Simulation summary

With r2SCAN meta-GGA, we obtain for delafossite YCuO$_{2}$ [R-3m] a magnetic moment of 0.00 μB/atom.
With r2SCAN+U, we obtain for tetragonal Ac$_{2}$CuFeO$_{6}$ [I4/m] a highest magnetic moment on any atom of 3.73 μ_B, a J$_{s}$ of 0.28 T and a FM stabilisation energy against the most favourable competing order of -241 meV per magnetic atom.
Calculations on Ag2ScSbO5 [C2/c] with r2SCAN+rVV10 yield a magnetic moment of 0.00 μB/atom.
Calculations on monoclinic YBe[BO$_{3}$(OH)](OH) [P2$_{1}$] with r2SCAN+rVV10 yield a magnetic moment of 0.00 μB/atom.
With r2SCAN meta-GGA, we obtain for tetragonal KAl$_{3}$Si [I4mm] a bulk modulus K of 55 GPa.
With r2SCAN meta-GGA, we obtain for monoclinic Sc$_{3}$O$_{5}$ [P2$_{1}$/c] (remark: the magnetic order is undecided) a highest magnetic moment on any atom of 0.55 μ_B, a J$_{s}$ of 0.06 T and a FM stabilisation energy against the most favourable competing order of 0.0 meV per magnetic atom.
With r2SCAN+U, we obtain for monoclinic SrLa$_{2}$CoO$_{6}$ [P2/m] a magnetic moment of 0.00 μB/atom.
With r2SCAN meta-GGA, we obtain for Li3Y2Fe5Te10 [C2/m] (remark: the magnetic order is undecided) a highest magnetic moment on any atom of 3.50 μ_B, a J$_{s}$ of 0.00 T, an absolute DOS spin polarization at E$_{F}$ of 0.00 % and a FM stabilisation energy against the most favourable competing order of -52 meV per magnetic atom.
Calculations on tetragonal MnFe$_{5}$Ga$_{2}$N$_{8}$ [P-42m] with r2SCAN meta-GGA yield a magnetic moment of 0.06 μB/atom.
Calculations on monoclinic MgCr(CO$_{3}$)$_{2}$ [P2$_{1}$/c] with r2SCAN+U+rVV10 yield a magnetic moment of 0.00 μB/atom.
With r2SCAN meta-GGA, we obtain for orthorhombic Cr$_{5}$Si$_{3}$ [F222] a bulk modulus K of 114 GPa.
With HSE06 fit to orders, Monte Carlo, we obtain for monoclinic La$_{2}$CuTiO$_{6}$ [C2/c] (transition: Néel) a T_N (HSE06, fit to magnetic configurations) of 185 K.
Calculations on tetragonal Sc$_{6}$Ir$_{2}$B [P4/mmm] with r2SCAN meta-GGA yield an E$_{form}$ of -0.55 eV/atom.
Calculations on tetragonal ordered VFe$_{2}$Sn$_{0.5}$Ge$_{0.5}$ [P4/mmm] with r2SCAN meta-GGA yield a highest magnetic moment on any atom of 2.03 μ_B, a J$_{s}$ of 0.00 T and an absolute DOS spin polarization at E$_{F}$ of 0.00 %.
With r2SCAN meta-GGA, we obtain for the (100) surface of Mn6Zn2CN [P4/mmm] a surface energy σ of 1.41 J m⁻².
Calculations on BaZn4O5 [Pmn21] with r2SCAN meta-GGA yield a magnetic moment of 0.00 μB/atom.
When BaFe12O19 (P63/mmc) is measured, the Curie temperature is 450 °C, or 723 K (ceramic). Calculations on M-type hexaferrite BaFe$_{12}$O$_{19}$ (transition: Curie) with HSE06 fit to orders, Monte Carlo yield a T$_{C}$ (HSE06, energy mapping) of 620 K.
Calculations on trigonal ScZn$_{4}$Ge$_{2}$ [P-3m1] with r2SCAN meta-GGA yield a magnetic moment of 0.00 μB/atom.
With r2SCAN meta-GGA, we obtain for tetragonal Ta$_{3}$Ni$_{2}$Ga [P4/mmm] an E$_{form}$ of -0.16 eV/atom.
Calculations on tetragonal Ta$_{2}$N$_{3}$ [P-4m2] with r2SCAN meta-GGA yield a magnetic moment of 0.00 μB/atom.
Calculations on monoclinic Nd$_{2}$Tb$_{4}$O$_{8}$(O$_{2}$) [C2/m] with r2SCAN meta-GGA (remark: 4f moments left out) yield a magnetic moment of 0.00 μB/atom.
With r2SCAN meta-GGA, we obtain for tetragonal Ag$_{2}$IrGa [P4/nmm] a volume of 15.9 Å³/atom.
Calculations on monoclinic AuIrO$_{4}$ [P2$_{1}$/c] with r2SCAN meta-GGA yield a magnetic moment of 0.00 μB/atom.
With r2SCAN meta-GGA, we obtain for monoclinic Cu$_{4}$TaO$_{4}$ [P2$_{1}$/c] an E$_{form}$ of -1.31 eV/atom.